DFT results

When the SiH2(OH)-Si(SiH3)(GeH3)2 + HF reaction in water (Si-Si cleavage, SiGe cluster model) (associative pathway, 3 additional explicit waters, etchant concentration 1 mol/L) is calculated with PBE0-D3(BJ)/SMD//B3LYP-D4 (remark: this method missed its lab check; in ωB97M-V/SMD it lies below a neighboring minimum, so is no barrier from that side), the ΔG(TS3, H transfer) vs. separated reactants at 25 °C is 48.3 kJ/mol.